DFT results

crystal & space group & functional & result \\
\hline
MgLa2SiO6 & R-3 & PBEsol & wavenumber of the lowest-lying optical phonon at the Brillouin zone centre (negative if imaginary) 40.12 cm-1; mean high-frequency relative permittivity 4.741; orientationally averaged refractive index in the long-wavelength limit 2.178; signed birefringence (nε − nω) -0.022 \\
AuPd & I4_1/amd & PBEsol & wavenumber of the lowest-lying optical phonon at the Brillouin zone centre (negative if imaginary) 115.0 cm-1 \\